Q: What does PBEsol give for Sb_Si (5-fold site) in Cu₄CaSi₃ (P4/mmm) (1 out of 12)?
A: The substitution energy is 0.19 eV.